{"formula": "reaction MoCp(CO)2(NO)* → MoCp(CO)2* + NO* on Mo(110) precovered with 1.1 (Cp) per nm²", "case": "supercell area of 1.75 nm²", "xc": "harmonic transition-state theory on rev-vdW-DF2", "remark": "this method missed its lab check on clean surfaces' barriers; only an estimate, as no saddle converged; may be too fast, as any rise to the separated fragments isn't counted", "log10 of the reaction probability per collision from the gas (300 °C, if the layer doesn't block it)": 0.0}
{"formula": "reaction Ru(Me-amd)2(CO)2* → Ru(CH3NC(CH3)NCH2)(Me-amd)(CO)2* + H* on Ru(0001) precovered with 10.1 H per nm²", "case": "1.59 nm² cell, Me-amd: N,N'-dimethylacetamidinate", "xc": "harmonic transition-state theory on rev-vdW-DF2", "remark": "this method missed its lab check on clean surfaces' barriers; the search may have missed a lower arrangement of the layer; any barrier to entering the layer is left out; may be too fast, as any rise to the separated fragments isn't counted", "log10 of the reaction probability per collision from the gas (300 °C, if the layer doesn't block it)": 0.0}